First-principles data

[HSE06+D3] Br2HfSe2 (C2/m): calculated energy band gap = 1.82 eV
[DD-r²SCANH with spin-orbit coupling] pyrochlore Hf2La2O7 (Fd-3m): calculated energy band gap = 6.83 eV; vs experiment: Hf2La2O7 (Fd-3m): band gap 5.6 eV (film, photoconductivity)